Computed values

We ran PBEsol on rs-AlN with 4.17 cation% Li and 8.33 cation% Si (cell and ions relaxed to zero stress, single Al₄₂Si₄Li₂N₄₈ SQS cell) (remark: not checked against measurements) and found that its lattice constant a is 4.037 Å. When a (110) BaTiO₃/BaSnO₃ perovskite SL (3 and 1 cation planes in turn, stress-free, space group Pmm2, pseudocubic axes a ≤ b) is calculated with r²SCAN+rVV10 (remark: not checked against measurements), the a is 4.002 Å, the lattice constant b is 4.002 Å, the c-axis length is 4.101 Å, the formula-unit volume is 65.67 Å3 and the average bond angle at the anions bridging octahedra is 175.2 deg. When a (001) TiO₂/GeO₂ SL (anatase) (I4̄m2 phase, stress-free 5/1 cation-layer sequence, a ≤ b along the ideal anatase cell axes) is calculated with r²SCAN+rVV10 (remark: not checked against measurements), the a is 3.748 Å, the lattice constant b is 3.748 Å, the c-axis length is 9.574 Å and the formula-unit volume is 33.62 Å3. We ran r²SCAN on layered hexagonal (held flat) Al₀.₇₅Sc₀.₂₅N with O on 6.25% of anion sites and compensating vacancies on 2.08% of cation sites (epitaxially strained to the (0001) plane of the wurtzite phase at +1% biaxial strain, single Al₃₅Sc₁₂N₄₅O₃ SQS) (remark: not checked against measurements) and found that its lattice constant a is 3.257 Å and its unit-cell parameter c is 4.429 Å.